{"formula": "Ga2Ag2Sr5", "sg": "Cmce", "xc": "DFT (r2SCAN)", "ω_p [eV]": 1.84, "Fermi velocity v_F (rms) [×10⁵ m/s]": 2.28, "interconnect figure of merit ρλ [×10⁻¹⁶ Ω m²]": 36.4, "minimum plasma energy ħω_p [eV]": 1.65, "ω_p,max [eV]": 2.04, "best-axis ρλ [×10⁻¹⁶ Ω m²]": 29.5}
{"formula": "Zn3BaRb2F12", "sg": "R-3m", "xc": "DFT (r2SCAN)", "ω_p [eV]": 0.87, "Fermi velocity v_F (rms) [×10⁵ m/s]": 1.45, "interconnect figure of merit ρλ [×10⁻¹⁶ Ω m²]": 99.2, "minimum plasma energy ħω_p [eV]": 0.10, "ω_p,max [eV]": 1.06, "best-axis ρλ [×10⁻¹⁶ Ω m²]": 66.4}
{"formula": "Sc2Pt4AlSi3", "sg": "P-4m2", "xc": "DFT (r2SCAN)", "ω_p [eV]": 3.99, "Fermi velocity v_F (rms) [×10⁵ m/s]": 4.55, "interconnect figure of merit ρλ [×10⁻¹⁶ Ω m²]": 15.1, "minimum plasma energy ħω_p [eV]": 3.94, "ω_p,max [eV]": 4.10, "best-axis ρλ [×10⁻¹⁶ Ω m²]": 14.8}
{"formula": "Pt5Ni", "sg": "P-62m", "xc": "DFT (r2SCAN)", "ω_p [eV]": 5.45, "Fermi velocity v_F (rms) [×10⁵ m/s]": 3.97, "interconnect figure of merit ρλ [×10⁻¹⁶ Ω m²]": 7.71, "minimum plasma energy ħω_p [eV]": 4.61, "ω_p,max [eV]": 5.82, "best-axis ρλ [×10⁻¹⁶ Ω m²]": 7.03}
{"formula": "Mn2DyGe2", "sg": "I4/mmm", "xc": "DFT (r2SCAN)", "ω_p [eV]": 1.71, "Fermi velocity v_F (rms) [×10⁵ m/s]": 1.90, "interconnect figure of merit ρλ [×10⁻¹⁶ Ω m²]": 37.0, "minimum plasma energy ħω_p [eV]": 1.55, "ω_p,max [eV]": 1.99, "best-axis ρλ [×10⁻¹⁶ Ω m²]": 35.3}
{"formula": "Al2Pt7CaBa2", "sg": "R-3m", "xc": "DFT (r2SCAN)", "ω_p [eV]": 2.82, "Fermi velocity v_F (rms) [×10⁵ m/s]": 4.19, "interconnect figure of merit ρλ [×10⁻¹⁶ Ω m²]": 28.0, "minimum plasma energy ħω_p [eV]": 2.60, "ω_p,max [eV]": 3.20, "best-axis ρλ [×10⁻¹⁶ Ω m²]": 21.8}
{"formula": "InAg4Mg", "sg": "C2/m", "xc": "DFT (r2SCAN)", "ω_p [eV]": 7.94, "Fermi velocity v_F (rms) [×10⁵ m/s]": 13.2, "interconnect figure of merit ρλ [×10⁻¹⁶ Ω m²]": 10.5, "minimum plasma energy ħω_p [eV]": 7.70, "ω_p,max [eV]": 8.38, "best-axis ρλ [×10⁻¹⁶ Ω m²]": 9.66}
{"formula": "Zn2Y", "sg": "Imma", "xc": "DFT (r2SCAN)", "ω_p [eV]": 4.12, "Fermi velocity v_F (rms) [×10⁵ m/s]": 5.00, "interconnect figure of merit ρλ [×10⁻¹⁶ Ω m²]": 15.5, "minimum plasma energy ħω_p [eV]": 3.72, "ω_p,max [eV]": 4.72, "best-axis ρλ [×10⁻¹⁶ Ω m²]": 13.1}